formula	symmetry	system	method	result
Zr2CoNi	P21/m	(010) surface, 8.0 Å film	vdW-DF3-opt1	density of states within about 0.2 eV of the Fermi level 0.874 states/eV per atom
MnFe3PtNi3 intermetallic	P4mm	(110)-oriented surface, 5.5 Å film	WC	density of states within about 0.2 eV of the Fermi level 0.901 states/eV per atom; spin polarisation near the Fermi level -56.99 %; largest spin moment on one atom 4.093 μB